Calculated properties

tetragonal Li₂Au (I4/mcm); GGA-PBEsol; minimum optical phonon frequency ω_min at the Γ point (imaginary modes negative) 71.89 1/cm
Sr2SnGeF8 (P4mm); HSE06@PBE; theoretical direct gap Eg,dir 4.611 eV
NaMoO3 (Pm-3m); GGA-PBEsol; theoretical electronic band gap 0.0 eV
trigonal K₂As₂SnS₆ (P3̄), under uniaxial strain of -1.5% in the [112̄0] direction; PET-OMat-S (machine-learned potential); strain energy Es 1.021 meV atom⁻¹; uniaxial normal stress (compression negative) -0.797 GPa
orthorhombic BiSbS₂I₂ (Pmn2₁), uniaxially strained by +1.5% along [100], zero transverse strain; SevenNet-0+D3(BJ) (machine-learned potential); strain energy Es 1.074 meV atom⁻¹; uniaxial normal stress (compression negative) 0.765 GPa
MgInAlO4 (R3m), +0.8% biaxial strain in the (0001) plane; GGA-PBEsol; lattice parameter along the a axis 3.311 Å; c-axis length 25.00 Å; density 4.829 g/cm3; mean nearest-neighbour distance 1.946 Å; minimum first-shell coordination distance d_min of Al 1.851 Å; longest Al bond length in the first coordination shell 1.912 Å
monoclinic Si₃CO₈ (C2), ε_biax = -1.5% in the (001) plane; GGA-PBEsol; lattice parameter along the a axis 6.470 Å; lattice parameter b 6.462 Å; c-axis length 6.538 Å; density 2.725 g/cm3; mean nearest-neighbour distance 1.521 Å; minimum first-shell coordination distance d_min of O 1.384 Å
MgLa2GeO6 (P4/mmm); MACE-MPA-0 (machine-learned potential); heat of formation -2.9 eV atom⁻¹